First-principles data

According to r2SCAN+rVV10, (1-ethyl-1,4-cyclohexadiene)(ethylbenzene)ruthenium adsorbed on amorphous Si3N4 with 4.3 F and 4.3 NH per nm² (1.16 nm² cell) (remark: crowded by its periodic images; one patch of a glass that a learned potential made; the slab has a lower form) has a shortest distance from the molecule's H to the surface's F of 2.28 Å, an elongation of the molecule's most stretched Ru-C bond on adsorption of 3 % and a net Bader charge of the adsorbed molecule of 0.03 e. At the transition-state theory on optB88-vdW//r2SCAN+rVV10 level, the reaction Ru(tmm)(CO)3 → Ru(tmm)(CO)2* + CO* (Ru(tmm)(CO)3 = tricarbonyl(trimethylenemethane)ruthenium) at a full inhibitor layer of 1,2-ethanedithiol (bound by ethanedithiol → C2H5S2* + ½ H2; 3.2 per nm²), less one molecule per cell, on bare Ru(0001) (1.57 nm² cell, gas at 10 Pa) (remark: not checked against measurements; an unconfirmed saddle; other bonds change too; with estimated vibrations) shows a Arrhenius activation energy of the reaction from the adsorbed state (250 °C) of 1.28 eV, a log10 of the rate constant of the reaction from the adsorbed state in s⁻¹ (250 °C) of 0.8, a log10 of the reverse rate constant in s⁻¹ (250 °C) of 4.6 and a log10 of the forward rate per site in s⁻¹, ignoring the reverse reaction (250 °C) of 0.8. According to transition-state theory on optB88-vdW//r2SCAN+rVV10, the reaction O-H* + MoO2Cl2 → O-MoO2Cl* + HCl at a full inhibitor layer of octylphosphonic acid (bound by OctPO3H2 + OH* → PC8H18O3* + H2O; 4.1 per nm²), less one molecule per cell, on amorphous SiO<sub>2</sub> with 4.1×10¹⁴ OH/cm² (cell footprint 1.45 nm², gas pressure set to 10 Pa) (remark: not checked against measurements; from a constrained structure, not a true saddle; one patch of a glass that a learned potential made; the reference layer relaxed to a lower form; the separated products may be too high; the slab has a lower form; the top may be a constrained point on the way into the layer; with estimated vibrations) has a log10 of the net rate per site in s⁻¹, ignoring competing reactions (250 °C) of 1.6, a log10 of the net rate per site in s⁻¹, ignoring competing reactions (400 °C) of 1.1 and a log10 of the net rate per site in s⁻¹, ignoring competing reactions (550 °C) of 0.8. According to transition-state theory on r2SCAN+rVV10, H2O adsorbed on a full inhibitor layer of HCOOH (bound by HCOOH → CHO2* + ½ H2; 7.4 per nm²) on bare W(110) (1.48 nm² cell, gas at 10 Pa) (remark: this method missed its lab check on layers' densities and losses) has a log10 of the equilibrium fractional coverage by the intact molecule, ignoring reactions (250 °C) of -5.8. According to r2SCAN+rVV10, tetrakis(ethylmethylamido)hafnium adsorbed on hydroxylated monoclinic HfO2(-111), with 2.3 terminal OH and 2.3 bridging OH per nm² (1.31 nm² cell) has a change in the cell's dipole moment on adsorption (positive if its positive end points outward) of 0.32 e Å, a zero-point correction to the adsorption energy of 0.24 eV and a harmonic entropy of adsorption (250 °C, 1 bar) of -332 J/(mol K). At the r2SCAN+rVV10 level, the reaction Mo(cht)(CO)3 → C10H7MoO3* + H* (by C-H scission, on the surface's metal atoms; Mo(cht)(CO)3 = tricarbonyl(cycloheptatriene)molybdenum) at a full inhibitor layer of ethanol (bound by EtOH → C2H5O* + ½ H2; 6.7 per nm²), less one molecule per cell, on pristine (100) surface of TiN (slab cell with a surface area of 1.78 nm²) (remark: not checked against measurements) shows a transition-state energy (relative to the separated reactants) of 1.77 eV, an activation barrier (from the adsorbed state) of 2.44 eV and a shift of the transition-state energy by the inhibitor (inhibited less uninhibited surface, each at its best site) of 2.48 eV. At the RPBE//r2SCAN+rVV10 level, the reaction CoCp2 → Co(C5H5)* + C5H5* (CoCp2 = bis(cyclopentadienyl)cobalt) on bare Mo(110) slab (slab cell with a surface area of 1.12 nm²) (remark: not checked against measurements) shows a reaction energy (from the separated reactants to the adsorbed products) of -2.84 eV. According to transition-state theory on rev-vdW-DF2//r2SCAN+rVV10, the reaction HfCl4 → HfCl3* + Cl* at a full inhibitor layer of acetic acid (bound by AcOH → C2H3O2* + ½ H2; 5.2 per nm²) on clean c-TaN(100), distorted (cell footprint 1.54 nm², gas pressure set to 10 Pa) (remark: not checked against measurements; its electronic state is in doubt; the ideal slab's distortion is peculiar to this cell; the product can fall back, so it assumes a further step that takes 1 s; with estimated vibrations) has a log10 of the net rate per site in s⁻¹, ignoring competing reactions (150 °C) of -34.9, a log10 of the net rate per site in s⁻¹, ignoring competing reactions (250 °C) of -30.9 and a log10 of the net rate per site in s⁻¹, ignoring competing reactions (350 °C) of -28.2. At the transition-state theory on rev-vdW-DF2//r2SCAN+rVV10 level, the reaction [C4H3S]* + HfCp(NMe2)3 → NMe2* + [C4H3S]Hf(C5H5)(NMe2)2* (HfCp(NMe2)3 = (cyclopentadienyl)tris(dimethylamido)hafnium) at a full inhibitor layer of thiophene (bound by thiophene → C4H3S* + ½ H2; 4.7 per nm²) on bare Cu(111) slab (cell footprint 1.48 nm², gas pressure set to 10 Pa) (remark: not checked against measurements; a structure isn't fully relaxed; from a constrained structure, not a true saddle; the final products' energy is unknown; with estimated vibrations) shows a log10 of the net rate per site in s⁻¹, ignoring competing reactions (150 °C) of -42.7, a log10 of the net rate per site in s⁻¹, ignoring competing reactions (250 °C) of -35.1 and a log10 of the net rate per site in s⁻¹, ignoring competing reactions (350 °C) of -29.8. According to optB88-vdW//r2SCAN+rVV10, the reaction Si-H* + NiCp2 → Si-Ni(C5H5)* + CpH (NiCp2 = bis(cyclopentadienyl)nickel) on Si(100) (2×1) reconstructed surface with every dimer atom capped by one H (slab cell with a surface area of 1.18 nm²) (remark: r2SCAN+rVV10 missed its lab check on barriers; a spin crossing wasn't calculated; its electronic state is in doubt) has an activation barrier (from the adsorbed state) of 0.68 eV and a transition-state energy (relative to the separated reactants) of 0.04 eV. According to transition-state theory on HSE06-D3(BJ)//r2SCAN+rVV10, the reaction O-H* + MoCl5 → O-MoCl4* + HCl at a full inhibitor layer of (dimethylamino)trimethylsilane (bound by SiMe3(NMe2) + H* → SiC3H9* + C2H7N; 2.3 per nm²), less one molecule per cell, on rutile SnO<sub>2</sub>(110) terminated by 4.7 terminal and 4.7 bridging OH groups per nm² (cell footprint 1.29 nm², gas pressure set to 10 Pa) (remark: not checked against measurements; sensitive to the slab's thickness; with estimated vibrations) has a Arrhenius activation energy of the reaction from the adsorbed state (400 °C) of 0.85 eV, a log10 of the rate constant of the reaction from the adsorbed state in s⁻¹ (400 °C) of 6.9, a log10 of the reverse rate constant in s⁻¹ (400 °C) of 3.9, a log10 of the rate constant of desorption of the gaseous product in s⁻¹ (400 °C) of 13.1 and a log10 of the reaction probability per collision (400 °C) of 0.0. At the transition-state theory on r2SCAN+rVV10 level, HfCl4 adsorbed on Ge(100) (2×1) reconstructed surface with every dimer atom capped by one H (cell footprint 1.28 nm², gas pressure set to 10 Pa) (remark: not checked against measurements) shows a log10 of the equilibrium fractional coverage by the intact molecule, ignoring reactions (250 °C) of -7.8.